## O vacancy with added F near the amorphous SiO2/amorphous InGaZnO4 interface, 0.3 Å into the amorphous SiO2 from interface 1
DFT (r2SCAN) results
remark: one site in one model; a nearby site is lower; a lower state of another sort isn't counted; not checked against measurements
E_reaction (passivation, F2 reservoir) at EF = E_midgap of amorphous InGaZnO4, negative for exothermic: -4.72 eV
ΔE_pass for HF → passivated defect + 1/2 H2, EF at midgap of a-InGaZnO4 (negative = exothermic): -1.90 eV

## a Ge dangling bond (backed by two Ge and one O) with added F near the interface of Al2O3 on Ge(001), 0.2 Å into the Ge from interface 2, the lower (001) face of Ge against Al2O3
HISS results
remark: one site in one model; the site was built around H, so may be tight; a lower structure may be missing; not checked against measurements
reaction energy ΔE for passivation with a reservoir of F2 molecules (Fermi level in the middle of the germanium band gap, negative when exothermic): -3.62 eV
passivation energy with HF, releasing 1/2 H2 (negative if exothermic, Fermi level at Ge midgap): -0.58 eV

## Sn substituting for Ga, with F added, near the a-Al2O3/a-InGaZnO4 interface, 0.6 Å into the amorphous InGaZnO4 from interface 1
HISS results
remark: one site in one model; not checked against measurements
E_reaction (passivation, F2 reservoir) at EF = E_midgap of amorphous InGaZnO4, negative for exothermic: -0.53 eV
ΔE_pass for HF → passivated defect + 1/2 H2, EF at midgap of a-InGaZnO4 (negative = exothermic): 2.51 eV

## V_O–2F complex near the interface of a-HfO2 on a-In2O3, 2.4 Å into the amorphous In2O3 from interface 1
HISS results
remark: one site in one model; a lower structure may be missing; not checked against measurements
E_reaction (passivation, F2 reservoir) at EF = E_midgap of amorphous In2O3, negative for exothermic: -4.80 eV
passivation energy by reaction with 2 HF molecules and release of H2, negative if exothermic, Fermi level at midgap of amorphous In2O3: 1.28 eV

## O vacancy with added F near the amorphous Al2O3/amorphous In3GaZn2O8 interface, 6.7 Å into the amorphous In3GaZn2O8 from interface 2
hybrid DFT (HSE06) results
remark: one site in one model; the defect moves or rebonds away from this site; a lower structure may be missing; not checked against measurements
E_reaction (passivation, F2 reservoir) at EF = E_midgap of amorphous In3GaZn2O8, negative for exothermic: -1.43 eV
ΔE_pass for HF → passivated defect + 1/2 H2, EF at midgap of a-In3GaZn2O8 (negative = exothermic): 1.47 eV

## O vacancy with added F near the amorphous Al2O3/amorphous InGaZn4O7 interface, 0.4 Å into the amorphous Al2O3 from interface 2
hybrid DFT (HSE06) results
remark: one site in one model; a nearby site is lower; a lower state of another sort isn't counted; includes a wider rearrangement of the stack; an unsure charge correction; a lower structure may be missing; not checked against measurements
E_reaction (passivation, F2 reservoir) at EF = E_midgap of amorphous InGaZn4O7, negative for exothermic: -3.06 eV
ΔE_pass for HF → passivated defect + 1/2 H2, EF at midgap of a-InGaZn4O7 (negative = exothermic): -0.15 eV

## an O vacancy with added F near the interface of amorphous HfO2 on amorphous InGa3Zn2O8, 1.0 Å into the amorphous HfO2 from interface 1
hybrid DFT (HSE06) results
remark: one site in one model; includes a wider rearrangement of the stack; a lower structure may be missing; not checked against measurements
E_reaction (passivation, F2 reservoir) at EF = E_midgap of amorphous InGa3Zn2O8, negative for exothermic: -2.42 eV
ΔE_pass for HF → passivated defect + 1/2 H2, EF at midgap of a-InGa3Zn2O8 (negative = exothermic): 0.49 eV

## Si dangling bond (backed by two Si and one O) with added F near the interface of La-doped HfO2/SiO2 on Si(001), 0.4 Å into the Si from interface 4, the lower (001) face of Si against SiO2
DFT (r2SCAN) results
remark: one site in one model; the site was built around H, so may be tight; a lower structure may be missing; not checked against measurements
reaction energy ΔE for passivation with a reservoir of F2 molecules (Fermi level in the middle of the silicon band gap, negative when exothermic): -5.47 eV
passivation energy with HF, releasing 1/2 H2 (negative if exothermic, Fermi level at Si midgap): -2.65 eV

## extra F atom at the dangling bond of a C atom bound to three Si atoms near the interface of SiO2 on the (0001) and (000-1) faces of 4H-SiC, 1.0 Å into the 4H-SiC from interface 2, the C face, (000-1), of 4H-SiC against SiO2
hybrid DFT (HSE06) results
remark: one site in one model; the site was built around H, so may be tight; a lower structure may be missing; not checked against measurements
energy of the passivation reaction with atoms taken from or returned to F2 molecules, for a Fermi level in the middle of the 4H-SiC band gap (negative when exothermic): -2.98 eV
passivation reaction energy (negative if exothermic) from HF, releasing 1/2 H2 (Fermi level at mid-gap of 4H-SiC): -0.08 eV

## O vacancy with added F near the amorphous HfO2/amorphous InGaZn4O7 interface, 0.6 Å into the amorphous InGaZn4O7 from interface 1
DFT (r2SCAN) results
remark: one site in one model; a nearby site is lower; a lower state of another sort isn't counted; includes a wider rearrangement of the stack; a lower structure may be missing; not checked against measurements
E_reaction (passivation, F2 reservoir) at EF = E_midgap of amorphous InGaZn4O7, negative for exothermic: -3.83 eV
ΔE_pass for HF → passivated defect + 1/2 H2, EF at midgap of a-InGaZn4O7 (negative = exothermic): -1.01 eV

## V_O–2F complex near the interface of a-HfO2 on a-In3GaZn2O8, 0.5 Å into the amorphous In3GaZn2O8 from interface 2
hybrid DFT (HSE06) results
remark: one site in one model; the defect moves or rebonds away from this site; a lower structure may be missing; not checked against measurements
E_reaction (passivation, F2 reservoir) at EF = E_midgap of amorphous In3GaZn2O8, negative for exothermic: -4.50 eV
passivation energy by reaction with 2 HF molecules and release of H2, negative if exothermic, Fermi level at midgap of amorphous In3GaZn2O8: 1.31 eV

## regular Si-Si bond with added F near the interface of SiO2 on Si(001), 0.2 Å into the amorphous SiO2 from interface 2
DFT (r2SCAN) results
remark: one site in one model; the passivant doesn't stay bonded at the defect; not checked against measurements
reaction energy ΔE for passivation with a reservoir of F2 molecules (Fermi level in the middle of the silicon band gap, negative when exothermic): -2.90 eV
passivation energy with HF, releasing 1/2 H2 (negative if exothermic, Fermi level at Si midgap): -0.09 eV

## regular Si-Si bond with added 2 F near the interface of Si4O5N2 on Si(001), 1.0 Å into the Si from interface 1
hybrid DFT (HSE06) results
remark: one site in one model; not checked against measurements
reaction energy ΔE for passivation with a reservoir of F2 molecules (Fermi level in the middle of the silicon band gap, negative when exothermic): -7.55 eV
passivation reaction energy (negative if exothermic) from 2 HF, releasing H2 (Fermi level at mid-gap of Si): -1.74 eV

## O vacancy with added F near the interface of orthorhombic Hf0.5Zr0.5O2(100) on amorphous SiO2, 0.3 Å into the orthorhombic Hf0.5Zr0.5O2 from interface 1
HISS results
remark: one site in one model; not checked against measurements
passivation reaction energy (negative if exothermic) exchanging atoms with F2 molecules (Fermi level at mid-gap of orthorhombic Hf0.5Zr0.5O2): -4.38 eV
passivation reaction energy (negative if exothermic) from HF, releasing 1/2 H2 (Fermi level at mid-gap of orthorhombic Hf0.5Zr0.5O2): -1.34 eV

## O vacancy with added 2 F near the interface of Al2O3 on GaN(0001), 0.8 Å into the amorphous Al2O3 from interface 1, the Ga face, (0001), of GaN against Al2O3
DFT (r2SCAN) results
remark: one site in one model; a lower structure may be missing; not checked against measurements
defect passivation energy with a reservoir of F2 molecules and a mid-gap Fermi level in GaN (negative for an exothermic reaction): -8.69 eV
passivation reaction energy (negative if exothermic) from 2 HF, releasing H2 (Fermi level at mid-gap of GaN): -3.05 eV

## O vacancy–F complex near the amorphous Al2O3/bixbyite In2O3(001) interface, 4.7 Å into the bixbyite In2O3 from interface 1
DFT (r2SCAN) results
remark: one site in one model; not checked against measurements
passivation energy (negative if exothermic) referenced to molecular F2, for EF at mid-gap in bixbyite In2O3: -4.26 eV
passivation reaction energy (negative if exothermic) from HF, releasing 1/2 H2 (Fermi level at mid-gap of bixbyite In2O3): -1.44 eV

## V_O–2F complex near the interface of a-Al2O3 on a-SiO2, 0.6 Å into the amorphous Al2O3 from interface 1
hybrid DFT (HSE06) results
remark: one site in one model; not checked against measurements
E_reaction (passivation, F2 reservoir) at EF = E_midgap of amorphous Al2O3, negative for exothermic: -8.75 eV
passivation energy by reaction with 2 HF molecules and release of H2, negative if exothermic, Fermi level at midgap of amorphous Al2O3: -2.94 eV

## O vacancy with added 2 F near the interface of HfO2/SiO2 on Si0.75Ge0.25(001) strained to Si, 0.1 Å into the amorphous SiO2 from interface 1, the upper (001) face of Si0.75Ge0.25 against SiO2
hybrid DFT (HSE06) results
remark: one site in one model; not checked against measurements
defect passivation energy with a reservoir of F2 molecules and a mid-gap Fermi level in Si0.75Ge0.25 (negative for an exothermic reaction): -7.76 eV
passivation reaction energy (negative if exothermic) from 2 HF, releasing H2 (Fermi level at mid-gap of Si0.75Ge0.25): -1.95 eV

## Ge_3≡Ge• + F near the SiO2/Ge(001) interface, 0.7 Å into the Ge from interface 1
hybrid DFT (HSE06) results
remark: one site in one model; the site was built around H, so may be tight; a lower structure may be missing; not checked against measurements
reaction energy ΔE for passivation with a reservoir of F2 molecules (Fermi level in the middle of the germanium band gap, negative when exothermic): -3.38 eV
passivation energy with HF, releasing 1/2 H2 (negative if exothermic, Fermi level at Ge midgap): -0.47 eV

## Ge DB (back bonds: 2 Ge, 1 O) + F near the HfO2/Ge(001) interface, 0.3 Å into the Ge from interface 2, the lower (001) face of Ge against HfO2
HISS results
remark: one site in one model; the site was built around H, so may be tight; a lower structure may be missing; not checked against measurements
reaction energy ΔE for passivation with a reservoir of F2 molecules (Fermi level in the middle of the germanium band gap, negative when exothermic): -3.64 eV
passivation energy with HF, releasing 1/2 H2 (negative if exothermic, Fermi level at Ge midgap): -0.60 eV

## O vacancy with added F near the amorphous HfO2/amorphous InGaZnO4 interface, 6.3 Å into the amorphous InGaZnO4 from interface 1
DFT (r2SCAN) results
remark: one site in one model; a nearby site is lower; a lower state of another sort isn't counted; a lower structure may be missing; not checked against measurements
E_reaction (passivation, F2 reservoir) at EF = E_midgap of amorphous InGaZnO4, negative for exothermic: -3.71 eV
ΔE_pass for HF → passivated defect + 1/2 H2, EF at midgap of a-InGaZnO4 (negative = exothermic): -0.89 eV

## Ga dangling bond (backed by two As and one O) with added F near the interface of Al2O3 on cation-terminated In0.5Ga0.5As(001), 0.3 Å into the In0.5Ga0.5As from interface 2, the lower cation-terminated (001) face of In0.5Ga0.5As against Al2O3
HISS results
remark: one site in one model; the site was built around H, so may be tight; a lower structure may be missing; the passivant also bonds to other atoms; not checked against measurements
defect passivation energy with a reservoir of F2 molecules and a mid-gap Fermi level in In0.5Ga0.5As (negative for an exothermic reaction): -3.96 eV
passivation reaction energy (negative if exothermic) from HF, releasing 1/2 H2 (Fermi level at mid-gap of In0.5Ga0.5As): -0.92 eV

## N vacancy with added F near the interface of SiO2 on the polar faces of GaN, 1.3 Å into the GaN from interface 1, the Ga face, (0001), of GaN against SiO2
hybrid DFT (HSE06) results
remark: one site in one model; the defect moves or rebonds away from this site; includes a wider rearrangement of the stack; its rebonding leaves an atom further out short of a bond; its depth differs with its charge; not checked against measurements
defect passivation energy with a reservoir of F2 molecules and a mid-gap Fermi level in GaN (negative for an exothermic reaction): -3.27 eV
passivation reaction energy (negative if exothermic) from HF, releasing 1/2 H2 (Fermi level at mid-gap of GaN): -0.37 eV